Computed values

TmRuB2 (Pnma) / r2SCAN meta-GGA / field gradient Vzz (Ru): 6.35 ×10²¹ V/m² / field gradient's asymmetry (Ru): 0.79 / quadrupole coupling size (Ru): 70.6 MHz / highest NQR line (Ru): 19.3 MHz / field gradient Vzz (B): 0.35 ×10²¹ V/m² / field gradient's asymmetry (B): 0.71